Compound  Space group  Case  Method  Remark  Result
VSnO4  Cmmm  neutral V vacancy, 24-atom cell, from the pure elements  LAK  doubtful: it includes the strain energy of another functional's geometry  formation enthalpy 9.51 eV
TiZrHf2N4(010)  C2/m  7.9 Å film  PBEsol  -  WF 3.31 eV
ordered In0.4Al0.6Sb  Cm  neutral aluminum on the antimony site (AlSb) (site 5 of 5), 30-atom cell, from the pure elements  PBEsol  doubtful: it includes the strain energy of another functional's geometry  formation enthalpy 2.22 eV
CaC2-type lutetium dicarbide(100)  -  7.0 Å film  PBEsol  -  WF 3.61 eV
IrLaGe3  I4mm  substitutional gallium on the germanium site (GaGe) (4-fold site), 16.7% Ga  PBEsol  -  mean density of states in a window of roughly ±0.4 eV centred on EF 0.315 states/eV per atom
r-Al2Ti  -  -  vdW-DF-cx  doubtful: it includes the strain energy of another functional's geometry  E_form -0.43 eV/atom
ordered AlAs0.25P0.75  P63mc  -  PET-OMat-S (machine-learned potential)  -  elastic modulus C44 38.07 GPa; highest phonon frequency at q = 0 for the cell used in the calculation 422.2 cm^-1; ΔH_mix relative to AlAs (P63mc) and AlP (P63mc) 2.463 meV atom⁻¹
PbSnSi6  R3m  -  MACE-MPA-0 (machine-learned potential)  -  E_form 0.21 eV/atom